DFT results

PET-OMat-S (machine-learned potential) run on PbLi2GeS3Se [Cc] finished: volume = 22.4 Å³ per atom
DFT-PBEsol run on SmKO2 [R-3m], uniaxial strain ε = +2.25% along [11-20] finished: volume = 16.7 Å³ per atom
BLYP run on Zn5CaO6 [P3m1] finished: volume = 13.6 Å³ per atom
DFT (r2SCAN) run on Ru7Al [Fm-3m] finished: volume = 13.6 Å³ per atom